MgGa2Ge (P4/mmm)
functional: DFT (r2SCAN)
mean atoms-in-molecules (AIM) basin volume for Mg: 6.2 Å³
mean atoms-in-molecules (AIM) basin volume for Ga: 20.5 Å³
mean atoms-in-molecules (AIM) basin volume for Ge: 25.1 Å³

Ba2YPoO6 (R-3)
functional: DFT (r2SCAN)
mean atomic volume: 16.3 Å3/atom